At the r2SCAN+rVV10 level, a neutral N atom on Si's site in H-terminated Si(001)-(2×1) under −1.5% biaxial strain (periodic surface cell, 2.29 nm²) (remark: includes a rearrangement of the surface) shows an average N-host bond distance d_avg (surface atomic layer) of 1.96 angstrom, a mean N–host bond distance at a third-layer site between the dimer rows of 1.83 angstrom, a mean bond length of N to its host neighbors in the third layer below a dimer row of 1.80 angstrom, an average length of the N–host bonds in the fourth atomic layer, in the trough between dimer rows of 1.83 angstrom, a mean bond length of N to its host neighbors in the fourth layer below a dimer row of 1.98 angstrom and an average N–host bond length for N in the sixth atomic layer of 1.84 angstrom.
At the r2SCAN+rVV10 level, a neutral N atom on Ge's site in (111) face of germanium capped with hydrogen atoms (periodic surface cell, 1.25 nm²) shows an average N-host bond distance d_avg (surface atomic layer) of 2.13 angstrom, a bond length averaged over all bonds from a second-atomic-layer N atom to the host lattice of 2.07 angstrom, an average N–host bond length for N in the third atomic layer of 2.11 angstrom, a d̄_N-host, fourth atomic layer of 2.13 angstrom, a mean length of the N atom's bonds to the host (in the eighth atomic layer) of 2.14 Å and an average N–host bond length in the top atomic layer with the site's H removed of 1.97 angstrom.